DFT results

## monoclinic Na₂HOCl (space group P2₁/m, no. 11)
PBEsol results
lowest optical phonon at the zone centre (negative if imaginary): 66.26 cm⁻¹
mean electronic relative permittivity: 2.516
long-wavelength refractive index (mean over directions): 1.586

## cubic NbCr₃C₄ (space group Pm-3m, no. 221)
PBEsol results
bulk modulus: 250 GPa

## monoclinic LaHgHfBi₃ (space group P2₁/m, no. 11)
PBEsol results
lowest optical phonon at the zone centre (negative if imaginary): 33.46 cm⁻¹

## monoclinic Hf₂ZrZn₃Al₆ (space group C2/m, no. 12)
HSE06 results
density of states within about 0.4 eV of the Fermi level: 0.222 states/eV per atom
shear modulus (Hill average): 84.77 GPa
Young's modulus (Hill average): 202.6 GPa
highest zone-centre vibration of the computed cell: 345.4 cm⁻¹
energy of mixing from HfZnAl2 and ZrZnAl2 in the P4/mmm structure: -0.081 meV/atom
Poisson's ratio (Hill average): 0.195